Calculated properties

compound  case  functional  remark  mean length of the stretching bonds [Å]  Cartesian force constant between the bond's two atoms (along the bond) [eV/Å²]  share of the named motion in the band [%]
H/Si(110) (H-capped everywhere but the reacting site)  band of the Si-Cl stretch of Cl bonded to Si (mixed with the motion of the slab's own bonds; one mode per cell) at the reacting site after the step SiHCl3(g) → SiHCl2* + Cl* (at two bonded surface atoms (bare Si and bare Si)), lateral cell size 1.3 nm²  r2SCAN+rVV10  the product may have lower forms  2.085  12.9  70
(101)-oriented alpha-cristobalite SiO2 with 4.9 Q3 Si-OH surface sites per nm²  band of the Si-O stretch of OH bonded to Si (mixed with the motion of the slab's own bonds; bend of OH bonded to Si; the higher in wavenumber of 2 such; one mode per cell), lateral cell size 1.6 nm²  r2SCAN+rVV10  -  1.629  26.5  46